{"compound": "Rb₃Cr₂NpSe₆", "space_group": "C2/m, No. 12", "method": "r²SCAN+rVV10 shifted to the HSE06 gap", "refractive index at 589 nm (along a)": 1.95, "refractive index at 589 nm (along b)": 2.00, "refractive index at 589 nm (perpendicular to the ab plane)": 2.52}
{"compound": "MgMnBr6", "space_group": "P-31m", "method": "r²SCAN+U+rVV10 shifted to the HSE06 gap", "refractive index at 589 nm (across c)": 1.58, "refractive index at 589 nm (along c)": 2.29}
{"compound": "C12H28O4P2PtS4", "space_group": "P-1", "method": "r²SCAN+rVV10 shifted to the HSE06 gap", "refractive index at 589 nm (at 33° from b)": 1.67, "refractive index at 589 nm (at 25° from a)": 1.80, "refractive index at 589 nm (at 37° from c)": 1.87}
{"compound": "Li₄CrSiO₆", "space_group": "C2, No. 5", "method": "r²SCAN+U shifted to the HSE06 gap", "refractive index at 589 nm (along c)": 1.89, "refractive index at 589 nm (along b)": 2.11, "refractive index at 589 nm (perpendicular to the bc plane)": 2.16}
{"compound": "KHIBr", "space_group": "Pm, No. 6", "method": "r²SCAN shifted to the HSE06 gap with spin–orbit coupling", "refractive index at 589 nm (at 31° from a)": 1.62, "refractive index at 589 nm (along b)": 1.63, "refractive index at 589 nm (at 41° from c)": 1.96}
{"compound": "(H₃O)AsF₆", "space_group": "P1̄, No. 2", "method": "r²SCAN+rVV10 shifted to the HSE06 gap", "refractive index at 589 nm (at 41° from a)": 1.42, "refractive index at 589 nm (at 38° from b)": 1.45, "refractive index at 589 nm (at 49° from a)": 1.45}
{"compound": "BaMg₃(P₂O₇)₂", "space_group": "P2₁/c, No. 14", "method": "r²SCAN shifted to the HSE06 gap", "refractive index at 589 nm (at 42° from a)": 1.62, "refractive index at 589 nm (along b)": 1.62, "refractive index at 589 nm (at 19° from c)": 1.64}
{"compound": "CsCaPuBr6", "space_group": "P-31c", "method": "r²SCAN+rVV10 shifted to the HSE06 gap", "refractive index at 589 nm (across c)": 1.66, "refractive index at 589 nm (along c)": 1.65}
{"compound": "NdCuOTe", "space_group": "P4/nmm, No. 129", "method": "r²SCAN shifted to the HSE06 gap", "refractive index at 589 nm (across c)": 3.05, "refractive index at 589 nm (along c)": 2.94}
{"compound": "Na₃Fe(SO₄)₃", "space_group": "R3̄, No. 148", "method": "r²SCAN+U shifted to the HSE06 gap", "refractive index at 589 nm (across c)": 1.67, "refractive index at 589 nm (along c)": 1.68}
{"compound": "CeAg₂HgCl₈", "space_group": "P2/m, No. 10", "method": "r²SCAN+rVV10 shifted to the HSE06 gap", "refractive index at 589 nm (along b)": 2.37, "refractive index at 589 nm (at 41° from a)": 2.54, "refractive index at 589 nm (at 44° from c)": 2.90}
{"compound": "C₆H₄Ag₂N₂O₅", "space_group": "P2₁/c, No. 14", "method": "r²SCAN+rVV10 shifted to the HSE06 gap", "refractive index at 589 nm (at 19° from c)": 1.82, "refractive index at 589 nm (at 42° from a)": 2.00, "refractive index at 589 nm (along b)": 2.07}
{"compound": "LiGaI₃", "space_group": "P2₁/m, No. 11", "method": "r²SCAN+rVV10 shifted to the HSE06 gap", "refractive index at 589 nm (along b)": 2.25, "refractive index at 589 nm (nearly perpendicular to the ab plane)": 2.26, "refractive index at 589 nm (at 8° from a)": 2.28}
{"compound": "NaIBr", "space_group": "C2/m, No. 12", "method": "r²SCAN+rVV10 shifted to the HSE06 gap", "refractive index at 589 nm (along b)": 1.75, "refractive index at 589 nm (at 22° from c)": 1.77, "refractive index at 589 nm (at 16° from a)": 2.89}
{"compound": "NiS6F2", "space_group": "C2/m", "method": "r²SCAN+rVV10 shifted to the HSE06 gap", "refractive index at 589 nm (at 9° from c)": 2.07, "refractive index at 589 nm (along b)": 2.32, "refractive index at 589 nm (nearly perpendicular to the bc plane)": 2.68}
{"compound": "HfH₂S", "space_group": "R3m, No. 160", "method": "r²SCAN shifted to the HSE06 gap", "refractive index at 589 nm (across c)": 3.02, "refractive index at 589 nm (along c)": 3.37}
{"compound": "Ba₂ReO₅(OH)", "space_group": "Cm, No. 8", "method": "r²SCAN shifted to the HSE06 gap", "refractive index at 589 nm (at 10° from a)": 1.98, "refractive index at 589 nm (along b)": 2.17, "refractive index at 589 nm (nearly perpendicular to the ab plane)": 2.18}
{"compound": "Na₅CoO₂Te", "space_group": "P4/mmm, No. 123", "method": "r²SCAN shifted to the HSE06 gap", "refractive index at 589 nm (across c)": 2.06, "refractive index at 589 nm (along c)": 1.92}
{"compound": "C₁₂H₈N₄O₁₄Pr₂", "space_group": "C2/c, No. 15", "method": "r²SCAN+rVV10 shifted to the HSE06 gap", "refractive index at 589 nm (at 9° from a)": 1.59, "refractive index at 589 nm (along b)": 1.77, "refractive index at 589 nm (nearly perpendicular to the ab plane)": 1.83}
{"compound": "Zr₃SeCl₇", "space_group": "P3m1, No. 156", "method": "r²SCAN+rVV10 shifted to the HSE06 gap", "refractive index at 589 nm (across c)": 2.40, "refractive index at 589 nm (along c)": 2.19}
{"compound": "europium(III) tungstate (Eu₂W₃O₁₂)", "space_group": "C2/c, No. 15", "method": "r²SCAN shifted to the HSE06 gap", "refractive index at 589 nm (along b)": 1.99, "refractive index at 589 nm (along c)": 2.03, "refractive index at 589 nm (perpendicular to the bc plane)": 2.06}
{"compound": "K3Ce3PaS8", "space_group": "R-3m", "method": "r²SCAN+rVV10 shifted to the HSE06 gap", "refractive index at 589 nm (across c)": 2.52, "refractive index at 589 nm (along c)": 2.06}
{"compound": "CaBiO2Br", "space_group": "P21/m", "method": "r²SCAN shifted to the HSE06 gap with spin–orbit coupling", "refractive index at 589 nm (nearly perpendicular to the bc plane)": 2.01, "refractive index at 589 nm (along b)": 2.11, "refractive index at 589 nm (at 6° from c)": 2.14}
{"compound": "CuIn3P2S2", "space_group": "P-4m2", "method": "r²SCAN shifted to the HSE06 gap", "refractive index at 589 nm (across c)": 3.12, "refractive index at 589 nm (along c)": 3.11}
{"compound": "Li3TaSeS3", "space_group": "R3m", "method": "r²SCAN+rVV10 shifted to the HSE06 gap", "refractive index at 589 nm (across c)": 2.01, "refractive index at 589 nm (along c)": 2.08}
{"compound": "BaCeAuSe₂S", "space_group": "Cmcm, No. 63", "method": "r²SCAN+rVV10 shifted to the HSE06 gap", "refractive index at 589 nm (along a)": 2.63, "refractive index at 589 nm (along b)": 2.56, "refractive index at 589 nm (along c)": 2.61}
{"compound": "FrCmTe2", "space_group": "R-3m", "method": "r²SCAN+rVV10 shifted to the HSE06 gap", "refractive index at 589 nm (across c)": 3.05, "refractive index at 589 nm (along c)": 2.74}
{"compound": "C6H2O2Br4", "space_group": "P21/c", "method": "r²SCAN+rVV10 shifted to the HSE06 gap", "refractive index at 589 nm (along b)": 1.89, "refractive index at 589 nm (at 7° from c)": 1.94, "refractive index at 589 nm (nearly perpendicular to the bc plane)": 2.04}
{"compound": "CdPH", "space_group": "Ama2", "method": "r²SCAN shifted to the HSE06 gap", "refractive index at 589 nm (along a)": 3.38, "refractive index at 589 nm (along b)": 3.33, "refractive index at 589 nm (along c)": 3.34}
{"compound": "BaGaB4O8(OH)·H2O", "space_group": "P-1", "method": "r²SCAN shifted to the HSE06 gap", "refractive index at 589 nm (at 41° from c)": 1.58, "refractive index at 589 nm (at 22° from a)": 1.61, "refractive index at 589 nm (at 35° from b)": 1.65}
{"compound": "Rb₂Pb(SeO₃)₂", "space_group": "R3̄m, No. 166", "method": "r²SCAN shifted to the HSE06 gap", "refractive index at 589 nm (across c)": 1.92, "refractive index at 589 nm (along c)": 1.78}
{"compound": "Bi4(P2Se6)3", "space_group": "P21/c", "method": "r²SCAN+rVV10 shifted to the HSE06 gap", "refractive index at 589 nm (perpendicular to the ab plane)": 3.40, "refractive index at 589 nm (along b)": 3.69, "refractive index at 589 nm (along a)": 3.78}